compound & system & method & remark & A_iso(⁶¹Ni) [MHz] \\
\hline
m-hafnium oxide & nickel at the hafnium position, charge 0, spin 1, about C1 symmetry, nucleus: Ni with 6 O at 1.86 to 2.18 Å, part of the defect and with the most spin & PBEsol on HSE06 geometries & transition-metal guests' couplings missed their lab check; the ground state is unsure; not a gapped ground state in this method; much of the isotropic part may be the PAW potential's error; the orbital term is left out, and may be large & 27.7 \\